DFT results

α-cristobalite SiO2(101) at a hydroxyl coverage of 4.9 nm⁻² (one OH per silanol Si), reaction O-BCl2* + H2O2 → O-BCl(OOH)* + HCl (co-reactant's ligand exchange; following O-H* + BCl3 → O-BCl2* + HCl; the grafted B is bonded to one O of the surface), simulation box cross-sectional area: 1.63 nm2 | HSE06-D3(BJ)//r2SCAN+rVV10 | lowest unoccupied eigenvalue of the final-state slab (E_vac = 0, any gas-phase product removed) -1.58 eV